Computed values

Calculations on the aqueous conversion of [Ga(C3H2O4)2(H2O)2]⁻ (octahedral, singlet, ligand bound by 4 carboxyl O) to [Ga(C3H2O4)2(H2O)]⁻ (trigonal bipyramidal, singlet, ligand bound by 4 carboxyl O) (balanced by liquid water; ligand, in any protonation state: malonate) with LC-ωPBE-D3(BJ)/SMD//B3LYP-D4 with no outer waters (remark: not checked against measurements) yield a standard Gibbs energy difference (products − reactants) at 25 °C of 9.6 kJ/mol.
With HSE06//r2SCAN+rVV10, we obtain for the reaction OH(surface) + HBr(g) → Br(surface) + H2O(g) on hydroxylated wurtzite ZnO(0001), with 5.6 bridging OH per nm², after replacing 1.8 OH per nm² by Br (1.08 nm² cell) (remark: not checked against measurements; a rebuilt layer, which a real surface needn't reach; the polar slab has an unscreened field) a coverage-averaged reaction energy, 0 → this coverage of -1.40 eV and an average reaction energy from 0.9 per nm² to this coverage of -1.34 eV.
Calculations on m-phase ZrO$_{2}$ with P21/c symmetry (lattice-matched to the polar phase's (001) plane under -2% biaxial strain, in its own preferred orientation by energy) with PBEsol (remark: not checked against measurements) yield an energy relative to the polar orthorhombic Pca2_1 film of -42.6 meV per formula unit.
Calculations on SnO2 (P42/mnm) with Mo on 2.08% of the Sn sites (5.7×10²⁰ cm⁻³) (periodic array of neutral dopants, at the undoped r2SCAN lattice, no spin-orbit coupling) with LAK on r2SCAN geometries (remark: not checked against measurements) yield a mean energy of the lowest minority-spin Mo d level in the conduction band (above the valence band edge) of 4.04 eV, a bottom of the lowest minority-spin Mo d level in the conduction band (above the valence band edge) of 3.94 eV, a top of the lowest minority-spin Mo d level in the conduction band (above the valence band edge) of 4.17 eV, a filling of the lowest minority-spin Mo d level in the conduction band of 0.0 % and a share on Mo of the lowest minority-spin Mo d level in the conduction band of 74 %.